One Kr atom in glassy ZrSiO4 (single-cell bottleneck, center-to-nearest-atom distance 1.65 Å in the pristine glass, closest approach 2.58 Å between Kr and O) was studied in r2SCAN+rVV10 (remark: not checked against measurements; a learned potential made the glass; bonds of the glass change; what the saddle joins is unconfirmed), where its barrier to permeation (highest point of the easiest path through the glass, relative to the free gas) equals 3.68 eV, its barrier to diffusion (highest point of the easiest path through the glass, relative to the lowest site) equals 3.70 eV and its zero-point correction to the barrier to permeation equals 0.02 eV. Within r2SCAN+rVV10, one Ar atom in glassy GeSe (at one cell's bottleneck, in a ring of 8 Ge and 5 Se atoms, centred 1.97 Å from the nearest atom of the undisturbed glass, closest contact Ar to Se 2.93 Å) (remark: not checked against measurements; a learned potential made the glass; the top is approximate, as no saddle converged) is found to have a barrier to permeation (highest point of the easiest path through the glass, relative to the free gas) of 1.53 eV, a barrier to diffusion (highest point of the easiest path through the glass, relative to the lowest site) of 1.72 eV and a zero-point correction to the barrier to permeation of 0.02 eV. Within r2SCAN on r2SCAN+rVV10 geometries, one Ne atom in amorphous GeS2 (at one cell's bottleneck, in a ring of 9 Ge and 9 S atoms, centred 2.63 Å from the nearest atom of the undisturbed glass, closest contact Ne to S 2.94 Å) (remark: not checked against measurements; a learned potential made the glass) is found to have a barrier to permeation (highest point of the easiest path through the glass, relative to the free gas) of 0.18 eV and a barrier to diffusion (highest point of the easiest path through the glass, relative to the lowest site) of 0.22 eV. One triplet O2 molecule in glassy GeO2 (at one cell's bottleneck, in a ring of 7 Ge and 7 O atoms, centred 2.24 Å from the nearest atom of the undisturbed glass, closest contact O to O 2.53 Å) was studied in rev-vdW-DF2 on r2SCAN+rVV10 geometries (remark: not checked against measurements; a learned potential made the glass; the search can miss sites where the gas takes an electron or reacts), where its barrier to permeation (highest point of the easiest path through the glass, relative to the free gas) equals 0.54 eV and its barrier to diffusion (highest point of the easiest path through the glass, relative to the lowest site) equals 0.76 eV. Within PBE0-D3(BJ) on r2SCAN+rVV10 geometries, one Ar atom in amorphous HfAl2O5 (at one cell's bottleneck, in a ring of 4 Al, 1 Hf and 5 O atoms, centred 1.89 Å from the nearest atom of the undisturbed glass, closest contact Ar to Al 2.35 Å) (remark: not checked against measurements; a learned potential made the glass; bonds of the glass change; one of the path's saddles is unconfirmed, so the barrier may be too low) is found to have a barrier to permeation (highest point of the easiest path through the glass, relative to the free gas) of 4.88 eV and a barrier to diffusion (highest point of the easiest path through the glass, relative to the lowest site) of 3.77 eV. Within r2SCAN on r2SCAN+rVV10 geometries, one He atom in Si-rich a-SiN:H with 13 at.% H (Si52N56H16 model) (at one cell's bottleneck, in a ring of 5 Si and 5 N atoms, centred 1.08 Å from the nearest atom of the undisturbed glass, closest contact He to H 1.72 Å) (remark: not checked against measurements; the glass is a bond-switching model) is found to have a barrier to permeation (highest point of the easiest path through the glass, relative to the free gas) of 1.75 eV and a barrier to diffusion (highest point of the easiest path through the glass, relative to the lowest site) of 1.70 eV. Within r2SCAN+rVV10, one N2 molecule in glassy Y2Si2O7 (at one cell's bottleneck, in a ring of 2 Y, 3 Si and 5 O atoms, centred 1.1 Å from the nearest atom of the undisturbed glass, closest contact N to O 2.23 Å) (remark: not checked against measurements; a learned potential made the glass; bonds of the glass change; a lower path may be missing) is found to have a barrier to permeation (highest point of the easiest path through the glass, relative to the free gas) of 3.43 eV, a barrier to diffusion (highest point of the easiest path through the glass, relative to the lowest site) of 2.94 eV and a zero-point correction to the barrier to permeation of 0.09 eV. Within r2SCAN on r2SCAN+rVV10 geometries, one triplet O2 molecule in glassy Al2O3 (remark: not checked against measurements; a learned potential made the glass; the search can miss sites where the gas takes an electron or reacts; for the intact gas, which may also react with the glass; in some cells the gas reacts beyond the saddle, or the gas is partly an ion, which semilocal DFT favours, or some of the gas's spin passes to the glass, or a lower path may be missing, or what the saddle joins is unconfirmed, or the barrier is only a lower bound for its path, or the top is approximate, as no saddle converged, or the gas only turns or shifts at the saddle) is found to have a barrier to permeation (highest point of the easiest path through the glass, relative to the free gas, median over 5 cells) of 4.75 eV and a barrier to diffusion (highest point of the easiest path through the glass, relative to the lowest site, median over 5 cells) of 3.94 eV. One H2 molecule in glassy Zr2Al2O7 was studied in r2SCAN+rVV10 (remark: not checked against measurements; a learned potential made the glass; for the intact gas, which may also react with the glass; in some cells one of the path's saddles is unconfirmed, so the barrier may be too low, or a lower path may be missing, or the gas reacts beyond the saddle, or the gas only turns or shifts at the saddle), where its barrier to permeation (highest point of the easiest path through the glass, relative to the free gas, median over 5 cells) equals 2.25 eV, its barrier to permeation with zero-point energy (highest point of the easiest path through the glass, relative to the free gas, median over 5 cells) equals 2.46 eV, its barrier to diffusion (highest point of the easiest path through the glass, relative to the lowest site, median over 5 cells) equals 2.05 eV and its barrier to diffusion with zero-point energy (highest point of the easiest path through the glass, relative to the lowest site, median over 5 cells) equals 2.07 eV. One H2 molecule in glassy Ta3N5 (at one cell's bottleneck, in a ring of 4 Ta and 4 N atoms, centred 1.98 Å from the nearest atom of the undisturbed glass, closest contact H to N 1.89 Å) was studied in PBE0-D3(BJ) on r2SCAN+rVV10 geometries (remark: not checked against measurements; a learned potential made the glass; for the intact gas, which may also react with the glass), where its barrier to permeation (highest point of the easiest path through the glass, relative to the free gas) equals 1.76 eV and its barrier to diffusion (highest point of the easiest path through the glass, relative to the lowest site) equals 1.74 eV. One Kr atom in glassy MgAl2O4 (at one cell's bottleneck, in a ring of 4 Al, 1 Mg and 5 O atoms, centred 1.98 Å from the nearest atom of the undisturbed glass, closest contact Kr to O 2.49 Å) was studied in r2SCAN on r2SCAN+rVV10 geometries (remark: not checked against measurements; a learned potential made the glass; bonds of the glass change; a lower path may be missing), where its barrier to permeation (highest point of the easiest path through the glass, relative to the free gas) equals 7.35 eV and its barrier to diffusion (highest point of the easiest path through the glass, relative to the lowest site) equals 4.26 eV. One CO2 molecule in amorphous As2Se3 (at one cell's bottleneck, centred 1.62 Å from the nearest atom of the undisturbed glass, closest contact O to Se 3.04 Å) was studied in PBE0-D3(BJ) on r2SCAN+rVV10 geometries (remark: not checked against measurements; a learned potential made the glass), where its barrier to permeation (highest point of the easiest path through the glass, relative to the free gas) equals 0.20 eV and its barrier to diffusion (highest point of the easiest path through the glass, relative to the lowest site) equals 0.60 eV. One Kr atom in amorphous Ta2O5 was studied in rev-vdW-DF2 on r2SCAN+rVV10 geometries (remark: not checked against measurements; a learned potential made the glass; in some cells one of the path's saddles is unconfirmed, so the barrier may be too low, or the energy may include a settling of the glass), where its barrier to permeation (highest point of the easiest path through the glass, relative to the free gas, median over 5 cells) equals 3.82 eV and its barrier to diffusion (highest point of the easiest path through the glass, relative to the lowest site, median over 5 cells) equals 3.29 eV. One CO molecule in glassy GeSe2 (single-cell bottleneck, center-to-nearest-atom distance 2.44 Å in the pristine glass, closest approach 2.87 Å between O and Se) was studied in r2SCAN on r2SCAN+rVV10 geometries (remark: not checked against measurements; a learned potential made the glass; what the saddle joins is unconfirmed; the top is approximate, as no saddle converged), where its barrier to permeation (highest point of the easiest path through the glass, relative to the free gas) equals 0.58 eV and its barrier to diffusion (highest point of the easiest path through the glass, relative to the lowest site) equals 0.61 eV. Within r2SCAN+rVV10, one H2 molecule in glassy Y2O3 (at one cell's bottleneck, in a ring of 4 Y and 4 O atoms, centred 1.95 Å from the nearest atom of the undisturbed glass, closest contact H to O 1.77 Å) (remark: not checked against measurements; a learned potential made the glass; for the intact gas, which may also react with the glass) is found to have a barrier to permeation (highest point of the easiest path through the glass, relative to the free gas) of 0.67 eV, a barrier to diffusion (highest point of the easiest path through the glass, relative to the lowest site) of 0.68 eV and a zero-point correction to the barrier to permeation of 0.16 eV. Within r2SCAN+rVV10, one Kr atom in hydrogenated amorphous silicon, with 10% H (modelled as H12Si108) (at one cell's bottleneck, in a ring of 8 Si atoms, centred 2.17 Å from the nearest atom of the undisturbed glass, closest contact Kr to Si 2.82 Å) (remark: not checked against measurements; a learned potential made the glass; bonds of the glass change; a lower path may be missing) is found to have a barrier to permeation (highest point of the easiest path through the glass, relative to the free gas) of 5.50 eV, a barrier to diffusion (highest point of the easiest path through the glass, relative to the lowest site) of 5.61 eV and a zero-point correction to the barrier to permeation of 0.02 eV.